Simulation summary

crystal  symmetry  system  method  solution energy of Ni on the Co site [eV]  ΔH<sub>sol</sub>(Ni on Co site) at saturation [eV]  Ni_Co defect relaxation volume ΔV<sub>rel</sub> [Å³]
CoS2  Pnnm  dilute Ni solute  r2SCAN+rVV10  -1.27  0.11  3.7